r2SCAN run on nisbite (NiSb2) finished: modulus of rigidity = 49 GPa, Young's modulus E = 126 GPa
r2SCAN run on rock-salt NZr finished: modulus of rigidity = 157 GPa, Young's modulus E = 392 GPa; vs observed: shear modulus = 153 GPa (rock salt, average shear modulus), Young's modulus = 510 GPa (fcc)
r2SCAN+U run on tetragonal LiNbNiO4 [P4_122] finished: modulus of rigidity = 53 GPa, Young's modulus E = 138 GPa
r2SCAN+rVV10 run on tetragonal BeTe4Zn3 [I-42m] finished: modulus of rigidity = 29 GPa, Young's modulus E = 73 GPa
r2SCAN run on monoclinic Mg5O6V [C2/m] finished: modulus of rigidity = 129 GPa, Young's modulus E = 308 GPa
PBEsol run on cubic As2Pt6Sr [Pa-3] finished: modulus of rigidity = 44 GPa, Young's modulus E = 121 GPa
r2SCAN run on Tl2MnSnTe4 [I-42m] finished: modulus of rigidity = 12 GPa, Young's modulus E = 32 GPa
r2SCAN run on orthorhombic Al3Pd5 [Pbam] finished: modulus of rigidity = 54 GPa, Young's modulus E = 146 GPa
r2SCAN run on MgMnTiO4 [Imma] finished: modulus of rigidity = 62 GPa, Young's modulus E = 165 GPa
r2SCAN run on monoclinic C3Mo2Zr2 [C2/m] finished: modulus of rigidity = 115 GPa, Young's modulus E = 294 GPa
r2SCAN run on 6H-Ba3FeO9Ru2 finished: modulus of rigidity = 67 GPa, Young's modulus E = 171 GPa
r2SCAN run on hexagonal NPdV2 [P6_3/mmc] finished: modulus of rigidity = 104 GPa, Young's modulus E = 272 GPa